| compound | symmetry | theory | result |
|---|---|---|---|
| BC3Hf2Zr4 | C2 | r²SCAN | mean interatomic distance between carbon and its 6 nearest neighbouring atoms 2.327 Å; mean interatomic distance between boron and its 6 nearest neighbouring atoms 2.377 Å |
| CCr2NTi2 | Imma | r²SCAN | mean interatomic distance between carbon and its 6 nearest neighbouring atoms 2.088 Å |